Calculated properties

## monoclinic ScSbSeTe<sub>2</sub> (Cm), free-standing 2D crystal, thickness of 2 layers
optB88-vdW results
remark: doubtful
ionization energy: 5.0 eV

## orthorhombic AlGa<sub>2</sub>N<sub>3</sub>(100) slab (Imm2), film thickness 9.5 Å
DFT-PBE results
ionization energy: 5.7 eV

## 2H-GaAs(10-10) slab, film thickness 13.9 Å
DFT-PBEsol results
ionization energy: 4.9 eV
experimental value: GaAs (F-43m): ionisation energy = 5.47 eV (vacuum-cleaved surface)

## HInO2 (Pmn21), (100) surface, 4.9 Å film
AM05 results
ionization energy: 5.9 eV